First-principles data

compound  symmetry  case  method  remark  result
Co6PtPd  P4/mmm  +1.2% uniaxial strain parallel to [110]  PBEsol+SOC  -  density of states within about 0.2 eV of the Fermi energy 1.157 states/eV per atom; highest spin moment of any atom 1.773 μ_B; max. abs. orbital moment on a single atom 0.083 μ_B
Ir2Ga2Sn  P-3m1  -  SG4  -  density of states within about 0.2 eV of the Fermi energy 0.522 states/eV per atom
Zr5IrIn4  P4/mmm  -  DFT (r2SCAN)  -  density of states within about 0.2 eV of the Fermi energy 0.638 states/eV per atom
NiRu  Pm-3m  at the lattice parameters of NiFe  DFT (LDA)  -  density of states within about 0.2 eV of the Fermi energy 0.932 states/eV per atom; average electron speed at the Fermi level 4.948 10⁵ m/s; highest spin moment of any atom 0.000 μ_B
Sn2C3Si3  Amm2  -  revTPSS  -  density of states within about 0.2 eV of the Fermi energy 0.311 states/eV per atom
VO  P-62m  at the lattice parameters of TiO  DFT (LDA)  -  density of states within about 0.2 eV of the Fermi energy 1.256 states/eV per atom; spin polarization P close to the Fermi level 29.25 %; highest spin moment of any atom 0.718 μ_B
PuGa  R-3m  -  v2-sregTM  not the ground state  density of states within about 0.2 eV of the Fermi energy 1.185 states/eV per atom; average electron speed at the Fermi level 2.956 10⁵ m/s; spin polarization P close to the Fermi level 38.67 %; highest spin moment of any atom 4.273 μ_B
Mg4Pt2GaGe  P-6m2  -  DFT (r2SCAN)  -  density of states within about 0.2 eV of the Fermi energy 0.148 states/eV per atom
Ta3Mo5  Imm2  -  optB88-vdW  -  density of states within about 0.2 eV of the Fermi energy 0.496 states/eV per atom
Nb2Co2In  P4/mbm  -1.5% uniaxial strain along [100]  DFT-PBEsol  -  density of states within about 0.2 eV of the Fermi energy 0.711 states/eV per atom; E_strain 2.005 meV atom⁻¹; uniaxial tensile stress (negative in compression) -2.739 GPa
Sr2FeTaO6  P4/mmm  -  vdW-DF-cx  -  density of states within about 0.2 eV of the Fermi energy 0.270 states/eV per atom; spin polarization P close to the Fermi level -43.62 %; highest spin moment of any atom 3.150 μ_B
famatinite Cu3SbS4  -  -0.5% uniaxial strain parallel to [001]  PBEsol+D3  -  density of states within about 0.2 eV of the Fermi energy 0.207 states/eV per atom
La2HfScGa4  P4/mmm  -  DFT-PBEsol  -  density of states within about 0.2 eV of the Fermi energy 0.624 states/eV per atom
Nb2CSe2  R-3m  +1% biaxial strain in the (0001) plane  OFR2  doubtful: the average over energy may be far from the value at the Fermi level itself, and can even change the other way  density of states within about 0.2 eV of the Fermi energy 0.245 states/eV per atom
In2Ga3NSb4  R3m  -  WC  -  density of states within about 0.2 eV of the Fermi energy 0.210 states/eV per atom
Cd6Co  R-3  -  DFT (LDA)  -  density of states within about 0.2 eV of the Fermi energy 0.590 states/eV per atom; highest spin moment of any atom 0.784 μ_B
Zr2Ag  Cmmm  on the lattice of Ti2Ag  DFT (LDA)  -  density of states within about 0.2 eV of the Fermi energy 1.309 states/eV per atom
Ta2Nb2VN5  P-6m2  +3% biaxial strain in the (0001) plane, other dimensions held  DFT-PBEsol  -  density of states within about 0.2 eV of the Fermi energy 0.133 states/eV per atom; E_strain 44.33 meV atom⁻¹; direction-averaged in-plane stress σip (positive for tension) 21.84 GPa
Sn3Ge2  Cm  -  TM  -  density of states within about 0.2 eV of the Fermi energy 0.431 states/eV per atom
CoAgCuAl  Pmmm  -  DFT (r2SCAN)  doubtful: a missing or small moment may come from starting with too little spin, or none  density of states within about 0.2 eV of the Fermi energy 0.517 states/eV per atom; average electron speed at the Fermi level 3.260 10⁵ m/s
Ru3Ni2Cu  P4mm  (001)-plane biaxial strain: -1.5%  DFT (LDA)  -  density of states within about 0.2 eV of the Fermi energy 1.232 states/eV per atom
B20 CrSi  -  -4.5% strain along the [110] axis, no transverse cell relaxation  LAK  -  density of states within about 0.2 eV of the Fermi energy 0.890 states/eV per atom
Pd2AsTe  P-6m2  -  r2SCAN+D3(BJ)-ATM+SOC  -  density of states within about 0.2 eV of the Fermi energy 0.526 states/eV per atom; average electron speed at the Fermi level 5.834 10⁵ m/s
La2FeNiO6  R-3  -  DFT-PBEsol  -  density of states within about 0.2 eV of the Fermi energy 0.479 states/eV per atom; spin polarization P close to the Fermi level -91.27 %